{"compound": "tetragonal BaTiO3(001) thin film (space group P4mm) with platinum (001) top and bottom electrodes shorted together", "system": "17 cation planes thick, ending in BaO, fcc Pt strained to fit the film, abrupt single-domain model, with Sr in place of all the outermost cations at its top interface, polarized toward the top interface", "method": "PBEsol on r²SCAN+rVV10 geometries", "remark": "not checked against measurements", "out-of-plane electric field in the film (negative when opposite to the polarization) [MV/cm]": -0.4}
{"compound": "a shorted capacitor of polar (Pca21) Hf0.5Zr0.5O2 (001) between Ti-ended TiN(111) electrodes", "system": "8 cation planes thick, ordered alloy, rock-salt TiN strained to fit the film, abrupt single-domain model, polarization counted from cubic fluorite, with Nb in place of the metal of the electrode's first plane at its top interface, polarized away from the top interface", "method": "TASK on r²SCAN+rVV10 geometries", "remark": "not checked against measurements; the film became distorted at an interface", "out-of-plane electric field in the film (negative when opposite to the polarization) [MV/cm]": -4.2}
{"compound": "short-circuited metal-insulator-metal stack (metal: Pt(111), insulator: wurtzite Al0.67Sc0.33N(0001))", "system": "8 cation planes thick, ordered alloy with zigzag chains of the rarer cation, fcc Pt strained to fit the film, abrupt single-domain model, with Hf in place of all the outermost cations at its top interface, polarized toward the top interface", "method": "r²SCAN+rVV10", "remark": "not checked against measurements", "out-of-plane electric field in the film (negative when opposite to the polarization) [MV/cm]": -3.3}
{"compound": "short-circuited Pt(111)/Hf0.5Zr0.5O2(111)/Pt(111) capacitor with the film in the ferroelectric Pca2_1 phase", "system": "6 cation planes thick, ordered alloy, fcc Pt strained to fit the film, abrupt single-domain model, polarization counted from cubic fluorite, with 1/2 N added for each outermost cation at its top interface, polarized away from the top interface", "method": "PBEsol on r²SCAN+rVV10 geometries", "remark": "not checked against measurements; an electrode reconstructed", "out-of-plane electric field in the film (negative when opposite to the polarization) [MV/cm]": -2.7}
{"compound": "polar o-phase (Pca21) Hf0.5Zr0.5O2 (001) layer between two grounded Si-terminated CoSi2 (001) contacts", "system": "8 cation planes thick, ordered alloy, fluorite-type CoSi2 strained to fit the film, abrupt single-domain model, polarization counted from cubic fluorite, with 1/2 O added for each outermost cation at its top interface, polarized away from the top interface", "method": "RPBE on r²SCAN+rVV10 geometries", "remark": "not checked against measurements; the electrode is strained by up to 5.1%", "out-of-plane electric field in the film (negative when opposite to the polarization) [MV/cm]": -4.3}
{"compound": "shorted metal-ferroelectric-metal structure of Pca2_1 Hf0.5Zr0.5O2(001) with W(110) as top and bottom electrodes", "system": "8 cation planes thick, ordered alloy, bcc W strained to fit the film, abrupt single-domain model, polarization counted from cubic fluorite, with 1/2 N added for each outermost cation at its top interface, polarized away from the top interface", "method": "LDA on r²SCAN+rVV10 geometries", "remark": "not checked against measurements", "out-of-plane electric field in the film (negative when opposite to the polarization) [MV/cm]": 1.6}
{"compound": "short-circuited Ir(111)/Hf0.5Zr0.5O2(111)/Ir(111) capacitor with the film in the ferroelectric Pca2_1 phase", "system": "6 cation planes thick, ordered alloy, fcc Ir strained to fit the film, abrupt single-domain model, polarization counted from cubic fluorite, with 1/2 F added for each outermost cation at its top interface, polarized away from the top interface", "method": "RPBE on r²SCAN+rVV10 geometries", "remark": "not checked against measurements", "out-of-plane electric field in the film (negative when opposite to the polarization) [MV/cm]": -0.1}
{"compound": "short-circuited TiN(001)/PbZr0.5Ti0.5O3(001)/TiN(001) heterostructure with PbZr0.5Ti0.5O3 in the tetragonal P4mm phase", "system": "17 cation planes thick, ending in (Zr,Ti)O2, ordered alloy, rock-salt TiN strained to fit the film, abrupt single-domain model", "method": "r²SCAN+rVV10", "remark": "not checked against measurements; the electrode is strained by up to 5.5%; carriers spilled into the film in r2SCAN+rVV10, so barriers and fields reflect a pinned band edge, not the interface", "out-of-plane electric field in the film (negative when opposite to the polarization) [MV/cm]": -1.7}
{"compound": "SrVO3(001)/BaTiO3(001)/SrRuO3(001) stack, listed top to bottom, with both electrodes SrO-terminated and tetragonal P4mm BaTiO3, short-circuited", "system": "17 cation planes thick, ending in TiO2, cubic perovskite SrRuO3 and cubic perovskite SrVO3 strained to fit the film, abrupt single-domain model, polarized away from the top interface", "method": "PBEsol on r²SCAN+rVV10 geometries", "remark": "not checked against measurements; sensitive to spin; a band edge is near the Fermi level in r2SCAN+rVV10, so carriers may spill into the film", "out-of-plane electric field in the film (negative when opposite to the polarization) [MV/cm]": -1.1}
{"compound": "short-circuited Rh(111)/Hf0.5Zr0.5O2(111)/Rh(111) capacitor with the film in the ferroelectric Pca2_1 phase", "system": "6 cation planes thick, ordered alloy, fcc Rh strained to fit the film, abrupt single-domain model, polarization counted from cubic fluorite, with 1/2 O removed and 1/2 F added for each outermost cation at its top interface, polarized toward the top interface", "method": "TASK on r²SCAN+rVV10 geometries", "remark": "not checked against measurements", "out-of-plane electric field in the film (negative when opposite to the polarization) [MV/cm]": -0.3}
{"compound": "shorted metal-ferroelectric-metal structure of Pca2_1 Hf0.5Zr0.5O2(001) with Mo(110) as top and bottom electrodes", "system": "10 cation planes thick, ordered alloy, bcc Mo strained to fit the film, abrupt single-domain model, polarization counted from cubic fluorite", "method": "LDA on r²SCAN+rVV10 geometries", "remark": "not checked against measurements", "out-of-plane electric field in the film (negative when opposite to the polarization) [MV/cm]": -0.5}
{"compound": "a shorted capacitor of wurtzite Ga0.67Sc0.33N (0001) between Ni-ended NiAl(001) electrodes", "system": "8 cation planes thick, ordered alloy with zigzag chains of the rarer cation, CsCl-type NiAl strained to fit the film, abrupt single-domain model", "method": "PBEsol on r²SCAN+rVV10 geometries", "remark": "not checked against measurements", "out-of-plane electric field in the film (negative when opposite to the polarization) [MV/cm]": -2.1}
{"compound": "short-circuited metal-insulator-metal stack (metal: Mo(110), insulator: wurtzite Al0.67Sc0.33N(0001))", "system": "8 cation planes thick, ordered alloy with zigzag chains of the rarer cation, bcc Mo strained to fit the film, single domain, with 1/3 F added for each outermost cation at its top interface, polarized away from the top interface", "method": "RPBE on r²SCAN+rVV10 geometries", "remark": "not checked against measurements; an interface reacted", "out-of-plane electric field in the film (negative when opposite to the polarization) [MV/cm]": 1.6}
{"compound": "polar Pca2_1 Hf0.5Zr0.5O2(001) slab between the O faces of two RuO2(100) electrodes shorted together", "system": "8 cation planes thick, ordered alloy, rutile RuO2 strained to fit the film, abrupt single-domain model, polarization counted from cubic fluorite, with 1/2 O removed and 1/2 F added for each outermost cation at its top interface, polarized away from the top interface", "method": "RPBE on r²SCAN+rVV10 geometries", "remark": "not checked against measurements; sensitive to spin", "out-of-plane electric field in the film (negative when opposite to the polarization) [MV/cm]": -5.9}
{"compound": "a shorted capacitor of tetragonal (P4mm) PbZr0.5Ti0.5O3 (001) between Rh-ended RhAl(001) electrodes", "system": "16 cation planes thick, ending in (Zr,Ti)O2 below and PbO above, ordered alloy, CsCl-type RhAl strained to fit the film, abrupt single-domain model, polarized away from the top interface", "method": "r²SCAN+rVV10", "remark": "not checked against measurements; the electrode is strained by up to 5.2%; a band edge is near the Fermi level in r2SCAN+rVV10, so carriers may spill into the film", "out-of-plane electric field in the film (negative when opposite to the polarization) [MV/cm]": -5.1}
{"compound": "short-circuited Ru(0001)/wurtzite AlN(0001)/Ru(0001) capacitor", "system": "8 cation planes thick, hcp Ru strained to fit the film, abrupt single-domain model, with 1 N added for each outermost cation at its top interface, polarized away from the top interface", "method": "RPBE on r²SCAN+rVV10 geometries", "remark": "not checked against measurements", "out-of-plane electric field in the film (negative when opposite to the polarization) [MV/cm]": -0.3}